With PBE+U, we obtain for InCoSrF$_7$ (space group C2/c, No. 15) a V/N of 14 Å3/atom.

With MS-B86bl, we obtain for Ni$_4$Nb$_3$ (space group I4/mmm, No. 139) (remark: doubtful: it includes the strain energy of another functional's geometry) an E$_{form}$ of -0.2 eV per atom.

With PET-OMAD-S (machine-learned potential), we obtain for NiCoRu$_6$Mo$_4$ (space group Cm, No. 8) (uniaxial [001] strain of -1.5%) a V/N of 13 Å3/atom.

With PBEsol, we obtain for ordered Ti2Zn0.5Cd0.5 (space group Pmmn, orthorhombic) a lowest zone-center optical phonon frequency (negative if imaginary) of 76.59 cm⁻¹.

Calculations on Fe$_2$K$_2$Si$_2$O$_7$ (space group P$\bar{3}$1m, No. 162) with r2SCAN yield a net magnetic moment μ of 0.6 μ_B/atom.

With PET-OMAD-S+D3(BJ) (machine-learned potential), we obtain for Hg$_3$Cd$_2$Se$_2$TeS$_2$ (space group Pm, No. 6) (at 3 GPa) a V/N of 25 Å3/atom.

Calculations on Sb$_4$AlN$_3$As$_2$ (space group Cm, No. 8) with PET-OMAD-S (machine-learned potential) (remark: without LO-TO splitting) yield a maximum zone-center phonon frequency (no LO-TO splitting) of 752 cm⁻¹.

With PBEsol, we obtain for AlCoSe3 (space group Cmc21) (on the lattice of FeCoSe3) a density of states N(E) averaged over approximately E$_F$ ± 0.2 eV of 0.353 states/eV per atom.

With LDA, we obtain for Cd2ScBiO6 (space group R3) a calculated direct gap E$_g$,dir of 1.177 eV.

With rev-vdW-DF2, we obtain for H$_3$CdSBr$_3$ (space group P1, No. 1) an electron effective mass of 0.28 m_0.

Calculations on GaNi$_5$P (space group P4/mmm, No. 123) with LDA (VWN) yield a density of states N(E) averaged over approximately E$_F$ ± 0.2 eV of 0.180 states/eV per atom.

Calculations on GaNaCl$_3$Br (space group P1, No. 1) with HSE06 yield a calculated band-gap energy of 5.4 eV.

With LDA, we obtain for NiRuGeSi (space group P2$_1$, No. 4) a calculated band-gap energy of 0.0 eV.

With LDA, we obtain for ZnHg$_2$Cd$_3$Se$_6$ (space group P3m1, No. 156) a V/N of 27 Å3/atom.

With SCAN, we obtain for CO2 (space group Pbcn) (remark: doubtful: it includes the strain energy of another functional's geometry) an energy difference ΔE with respect to the Cmce phase of 5.00 meV atom⁻¹.

Calculations on BaAlBO3F2 (space group P63/m) (at 12 GPa) with HSE06+BSE yield a binding energy E$_{bind}$ of the lowest momentum-direct exciton of 1.764 eV, an energy of the first bright exciton of 7.934 eV and a 589 nm refractive index with excitonic contributions included of 1.757.

With evGW@r²SCAN, we obtain for SnPt$_4$Zr$_4$GeSi$_2$ (space group Pm, No. 6) (uniaxial [001] strain of +2.4%) a calculated band-gap energy of 1.5 eV.

Calculations on Cd6S2SeTe3 (space group Cm) (-1% biaxial strain in the (001) plane) with evGW0@r²SCAN yield a calculated band-gap energy of 1.3 eV.

Calculations on RuZrTa$_6$ (space group I4/mmm, No. 139) (same cell size and shape as Ta$_6$VRu) with r2SCAN yield a density of states N(E) averaged over approximately E$_F$ ± 0.2 eV of 0.870 states/eV per atom.

With RPA@r²SCAN, we obtain for Nb2CuAl3 (space group R-3m) an E$_{form}$ of -0.4 eV per atom.

Calculations on RhCo3C (space group Pm-3m) (on the lattice of RhCo3N) with PBEsol yield a mean NN distance of 2.019 angstrom and a ⟨d⟩ from the C site to its 6 NNs of 1.865 angstrom.

Calculations on C$_4$H$_{12}$F$_4$O$_2$Te$_2$Ge$_2$ (space group P$\bar{1}$, No. 2) (at 4.5 GPa) with rev-vdW-DF2 yield a calculated band-gap energy of 3.1 eV.

With r2SCAN, we obtain for In4P2BiSb (space group Pm) (Pm order with 50% unlike pairs) a V/N of 31 Å3/atom.

Calculations on Cu$_4$AgPt$_2$Ru (space group R$\bar{3}$m, No. 166) (biaxially strained by +1.5% in the (11$\bar{2}$0) plane) with PBEsol yield a lattice constant c of 20.90 angstrom, a ρ of 13.19 g/cm³, a mean NN distance of 2.564 angstrom, a shortest bond length from Pt to its first coordination sphere of 2.556 angstrom, a longest center-to-vertex distance in the Pt coordination polyhedron of 3.050 angstrom and a strain component in the direction normal to (11$\bar{2}$0) of -1.273 %.